DFT results

[r²SCAN] C4 Sc4 Te1 W1 (No. 166): shear modulus = 84 GPa, Young's modulus = 213 GPa
[r²SCAN+rVV10] Mg2 S5 Sc3 (No. 139): shear modulus = 58 GPa, Young's modulus = 145 GPa
[r²SCAN] Co7AsP3 (I4/mmm): shear modulus = 84 GPa, Young's modulus = 218 GPa
[r²SCAN] Ni4 Sc1 Si1 (No. 65): shear modulus = 86 GPa, Young's modulus = 223 GPa
[r²SCAN+rVV10] Mg30SiTe32 (Cm): shear modulus = 13 GPa, Young's modulus = 34 GPa
[r²SCAN+U+rVV10] Cu2 Mg13 O16 (No. 12): shear modulus = 96 GPa, Young's modulus = 235 GPa
[r²SCAN+U] Gd7Cu16WO32 (C2): shear modulus = 68 GPa, Young's modulus = 181 GPa
[r²SCAN+rVV10] Lu2HfSnS6 (R3): shear modulus = 29 GPa, Young's modulus = 77 GPa
[r²SCAN] La2TiVO6 (P21/c): shear modulus = 85 GPa, Young's modulus = 219 GPa
[r²SCAN] Mg2 N2 Zn1 (No. 73): shear modulus = 80 GPa, Young's modulus = 200 GPa
[r²SCAN] CuVMo3S8 (Pnma): shear modulus = 41 GPa, Young's modulus = 103 GPa
[r²SCAN] C2 Hf1 Ti2 (No. 166): shear modulus = 50 GPa, Young's modulus = 136 GPa
[r²SCAN+rVV10] Bi3 Hf1 K3 S8 (No. 166): shear modulus = 29 GPa, Young's modulus = 72 GPa
[r²SCAN] B14 Cl1 Mg6 O29 P1 (No. 196): shear modulus = 92 GPa, Young's modulus = 229 GPa
[r²SCAN] C7 N1 Ti8 (No. 212): shear modulus = 207 GPa, Young's modulus = 494 GPa
[r²SCAN] In1 Na1 O4 Sn1 (No. 26): shear modulus = 64 GPa, Young's modulus = 165 GPa
[r²SCAN] O1 Sc1 Ti1 (No. 129): shear modulus = 76 GPa, Young's modulus = 194 GPa
[r²SCAN+rVV10] RbTa7Mo2N10 (P63/mmc): shear modulus = 192 GPa, Young's modulus = 475 GPa
[r²SCAN+U] PbNi6O7 (P4/nmm): shear modulus = 55 GPa, Young's modulus = 134 GPa
[r²SCAN] Al3 Au2 Ge1 (No. 224): shear modulus = 37 GPa, Young's modulus = 99 GPa
[PBEsol] C1 Hf1 N1 Ti1 (No. 166): shear modulus = 191 GPa, Young's modulus = 463 GPa
[r²SCAN+rVV10] Nb2Mo2O11 (Imm2): shear modulus = 51 GPa, Young's modulus = 127 GPa
[r²SCAN] Be3 W1 (No. 164): shear modulus = 161 GPa, Young's modulus = 377 GPa
[r²SCAN+rVV10] C1 Hf2 I2 (No. 164): shear modulus = 36 GPa, Young's modulus = 89 GPa